Calculated properties

aqueous cleavage of the Si-O bond of Si(OH)3-OH by HF with acetic acid, 3 further explicit waters, etchant at 1 mol/L, its parts already together, associative path by r2SCAN-D4/SMD//B3LYP-D4 (remark: this method missed its lab check; in ωB97M-V/SMD it lies below a neighboring minimum, so is no barrier from that side) -> Gibbs energy of the second transition state relative to the separated reactants (H transfer, 25 °C) 17.7 kJ/mol
RuH2(a) → RuH(a) + H(a) on the (110) face of CsCl-prototype RuSi terminated by both Ru and Si by r2SCAN+rVV10//rev-vdW-DF2 (remark: the same calculation in rev-vdW-DF2 missed its lab check) -> activation barrier from the adsorbed reactant 0.55 eV
a-Si2N2O, reaction Si-N + H2 → Si-H + H-N of one molecule with one Si-N bond, mean over 3 typical bonds by rev-vdW-DF2 on r2SCAN+rVV10 geometries (remark: the same calculation in r2SCAN+rVV10 missed its lab check on reaction energies; a learned potential made the glass; at some sites the attacked bond doesn't fully break) -> reaction energy (from the free gas and the empty glass, negative if favourable) 1.82 eV
gas-phase dissociative ionization e⁻ + Si(OH)(OMe)3 → Si(OMe)3⁺ + OH + 2 e⁻ by PBE0-D3(BJ)//ωB97X-D3(BJ) (remark: not checked against measurements) -> thermochemical threshold energy at 0 K 11.81 eV
gas-phase dissociative ionization e⁻ + Si(NEtMe)(OMe)2 → Si(NEtMe)(OMe) + OCH3⁺ (rearranged) + 2 e⁻ by B2GP-PLYP-D3(BJ)//ωB97X-D3(BJ) (remark: not checked against measurements) -> thermochemical threshold energy at 0 K 9.96 eV
tetragonal PbZr0.5Ti0.5O3(001) thin film (space group P4mm) with silver (001) top and bottom electrodes shorted together, 17 cation planes thick, ending in (Zr,Ti)O2, ordered alloy, fcc Ag strained to fit the film, abrupt single-domain model by PBEsol with a finer k-mesh on r2SCAN+rVV10 geometries (remark: the same calculation in r2SCAN+rVV10 missed its lab check; sensitive to the k-mesh; a band edge is near the Fermi level in r2SCAN+rVV10, so carriers may spill into the film; includes any change in the interface's bonding) -> change in the electron barrier on polarization switching (pointing away from the electrode minus toward it) 1.44 eV
gaseous Ru(CO)2(N2), name: dicarbonyl(dinitrogen)ruthenium by r2SCAN-D4//ωB97X-D3(BJ) -> electronic energy of the triplet relative to the singlet 0.32 eV
breaking of the Si-O bond in a cluster model of SiGe oxide, Si(OH)3-OGe(OH)3, on reaction with HF in the aqueous phase, 3 further explicit waters, etchant at 1 mol/L, associative path by ωB97M-V/SMD//B3LYP-D4 (remark: this method missed its lab check; the change with temperature is unreliable) -> Gibbs energy barrier at 80 °C (largest rise from the reactants or any minimum reached first) 59.3 kJ/mol, log10 of the Eyring rate per bond in s⁻¹ (80 °C, 1 mol/L of etchant) 4.1
fluorinated m-ZrO2(-111) (18.0 F/nm²) with adsorbed SiH3(NiPr2), coverage 0.75 per nm², intact by r2SCAN+rVV10 (remark: the surface is metastable, as it has a lower form; a bond of the surface opens) -> shortest bond from adsorbate H to surface Zr 2.18 Å, largest change in Si-H bond length on adsorption 0.056 Å, largest change in Si-N bond length on adsorption -0.027 Å, largest change in C-N bond length on adsorption 0.010 Å
a-InGaZnO4 at a low density of 5.53 g/cm³, Ga atom (bonded to 4 O at 1.82 to 1.90 Å) (the higher in coupling of 2 such), defect-free, quenched sample 7 by HSE06 on r2SCAN geometries (remark: such values missed their lab check; a learned potential made the glass) -> quadrupole coupling C_Q of ⁷¹Ga -18.8 MHz
Y-doped wurtzite AlN with Y on 33.3% of cation sites, (0001) film at 0% biaxial strain, one quasi-random Al32Y16N48 cell by DFT (r2SCAN) (remark: not checked against measurements) -> longitudinal sound speed along c at open circuit 8.01 km/s
aqueous cleavage of the Ge-Si bond of Ge(OSiH3)2(SiH3)-SiH3 (a cluster model of SiGe under its native oxide) by water, 3 further explicit waters, in pure water, direct path with no adduct by LC-ωPBE-D3(BJ)/SMD//B3LYP-D4 (remark: this method missed its lab check; ωB97M-V's barriers for Ge and SiGe are far above those from measured etch rates) -> Gibbs energy barrier at 25 °C (largest rise from the reactants or any minimum reached first) 166.0 kJ/mol, log10 of the Eyring rate per bond in s⁻¹ (25 °C, in pure water) -16.3